* Pt2CdZn (space group P4/mmm): RPBE (remark: not checked against measurements) product of bulk resistivity and electron mean free path for current along a, with constant mean free path 13.5 ×10⁻¹⁶ Ω m², product of bulk resistivity and electron mean free path for current along c, with constant mean free path 10.0 ×10⁻¹⁶ Ω m², direction-averaged ρ₀λ product (constant mean free path approximation) 12.1 ×10⁻¹⁶ Ω m²
* orthorhombic WY$_3$B$_7$ (space group Cmcm), r2SCAN-optimized geometry with lattice parameters a < c < b: PBEsol product of bulk resistivity and electron mean free path for current along a, with constant mean free path 54.1 ×10⁻¹⁶ Ω m², ρ₀λ product along b (constant mean free path approximation) 80.3 ×10⁻¹⁶ Ω m², product of bulk resistivity and electron mean free path for current along c, with constant mean free path 74.1 ×10⁻¹⁶ Ω m², resistivity-mean free path product ρλ in the constant-λ approximation (from the orientationally averaged conductivity) 67.5 ×10⁻¹⁶ Ω m²
* orthorhombic AlPd$_2$ (space group Pnma), at the r2SCAN equilibrium geometry, lattice constants ordered b < a < c: HSE06 product of bulk resistivity and electron mean free path for current along a, with constant mean free path 20.1 ×10⁻¹⁶ Ω m², ρ₀λ product along b (constant mean free path approximation) 11.3 ×10⁻¹⁶ Ω m², product of bulk resistivity and electron mean free path for current along c, with constant mean free path 10.9 ×10⁻¹⁶ Ω m², resistivity-mean free path product ρλ in the constant-λ approximation (from the orientationally averaged conductivity) 13.0 ×10⁻¹⁶ Ω m²
* rock-salt silver(I) fluoride (space group Fm$\bar{3}$m), relaxed using the r2SCAN functional: PBEsol (remark: it has a gap, or nearly one, in some functional, so may be no metal; the lattice has imaginary phonons at 295 K in one or more functionals) resistivity–mean free path product, constant-λ approximation 61.7 ×10⁻¹⁶ Ω m²
* tetragonal indium bismuthide (space group P4/nmm), relaxed using the r2SCAN functional: LAK (remark: without dispersion, so weakly bound layers or chains may lie too far apart) product of bulk resistivity and electron mean free path for current along a, with constant mean free path 34.8 ×10⁻¹⁶ Ω m², product of bulk resistivity and electron mean free path for current along c, with constant mean free path 49.9 ×10⁻¹⁶ Ω m², resistivity-mean free path product ρλ in the constant-λ approximation (from the orientationally averaged conductivity) 38.7 ×10⁻¹⁶ Ω m²
* hexagonal Re$_3$N (space group P$\bar{6}$m2), relaxed using the r2SCAN functional: LAK product of bulk resistivity and electron mean free path for current along a, with constant mean free path 10.5 ×10⁻¹⁶ Ω m², product of bulk resistivity and electron mean free path for current along c, with constant mean free path 6.32 ×10⁻¹⁶ Ω m², resistivity-mean free path product ρλ in the constant-λ approximation (from the orientationally averaged conductivity) 8.59 ×10⁻¹⁶ Ω m²
* rhombohedral InHg (space group R$\bar{3}$m), relaxed using the r2SCAN functional: PBEsol product of bulk resistivity and electron mean free path for current along a, with constant mean free path 8.83 ×10⁻¹⁶ Ω m², product of bulk resistivity and electron mean free path for current along c, with constant mean free path 7.53 ×10⁻¹⁶ Ω m², resistivity-mean free path product ρλ in the constant-λ approximation (from the orientationally averaged conductivity) 8.35 ×10⁻¹⁶ Ω m²
* cubic TlMgLi$_2$ (space group Fm$\bar{3}$m), relaxed using the r2SCAN functional: r2SCAN resistivity–mean free path product, constant-λ approximation 11.5 ×10⁻¹⁶ Ω m²
* NiAs-type IrSb, relaxed using the r2SCAN functional: PBEsol (remark: the lattice has imaginary phonons at 295 K in one or more functionals) product of bulk resistivity and electron mean free path for current along a, with constant mean free path 9.56 ×10⁻¹⁶ Ω m², product of bulk resistivity and electron mean free path for current along c, with constant mean free path 9.30 ×10⁻¹⁶ Ω m², resistivity-mean free path product ρλ in the constant-λ approximation (from the orientationally averaged conductivity) 9.47 ×10⁻¹⁶ Ω m²
* LuAuGe (space group P63mc), r2SCAN structure: LAK product of bulk resistivity and electron mean free path for current along a, with constant mean free path 107 ×10⁻¹⁶ Ω m², product of bulk resistivity and electron mean free path for current along c, with constant mean free path 215 ×10⁻¹⁶ Ω m², resistivity-mean free path product ρλ in the constant-λ approximation (from the orientationally averaged conductivity) 129 ×10⁻¹⁶ Ω m²
* L10 CdPd, relaxed using the r2SCAN functional: PBEsol product of bulk resistivity and electron mean free path for current along a, with constant mean free path 15.0 ×10⁻¹⁶ Ω m², product of bulk resistivity and electron mean free path for current along c, with constant mean free path 8.44 ×10⁻¹⁶ Ω m², resistivity-mean free path product ρλ in the constant-λ approximation (from the orientationally averaged conductivity) 11.9 ×10⁻¹⁶ Ω m²
* tetragonal Pt$_3$Hf$_2$ (space group I4/mmm), relaxed using the r2SCAN functional: PBEsol (remark: the lattice has imaginary phonons at 295 K in one or more functionals) product of bulk resistivity and electron mean free path for current along a, with constant mean free path 11.8 ×10⁻¹⁶ Ω m², product of bulk resistivity and electron mean free path for current along c, with constant mean free path 17.7 ×10⁻¹⁶ Ω m², resistivity-mean free path product ρλ in the constant-λ approximation (from the orientationally averaged conductivity) 13.2 ×10⁻¹⁶ Ω m²
* VIr3 (space group Pm-3m), r2SCAN structure: LAK resistivity–mean free path product, constant-λ approximation 11.1 ×10⁻¹⁶ Ω m²
* cubic Laves phase Be$_2$Nb, relaxed using the r2SCAN functional: r2SCAN resistivity–mean free path product, constant-λ approximation 19.0 ×10⁻¹⁶ Ω m²
* orthorhombic Ir$_2$CaB$_2$ (space group Fddd), r2SCAN-optimized geometry with lattice parameters a < b < c: r²SCAN with spin–orbit coupling product of bulk resistivity and electron mean free path for current along a, with constant mean free path 50.7 ×10⁻¹⁶ Ω m², ρ₀λ product along b (constant mean free path approximation) 27.1 ×10⁻¹⁶ Ω m², product of bulk resistivity and electron mean free path for current along c, with constant mean free path 67.7 ×10⁻¹⁶ Ω m², resistivity-mean free path product ρλ in the constant-λ approximation (from the orientationally averaged conductivity) 42.0 ×10⁻¹⁶ Ω m²
* monoclinic Ga$_7$Co$_2$Mg$_3$ (space group C2/c), r2SCAN-optimized geometry with lattice parameters a < c < b: r2SCAN resistivity-mean free path product ρλ in the constant-λ approximation (from the orientationally averaged conductivity) 20.7 ×10⁻¹⁶ Ω m²